DFT results

Au1 Pt9 Sn2 [P4/mmm, No. 123] by HISS → calculated band gap 0.00 eV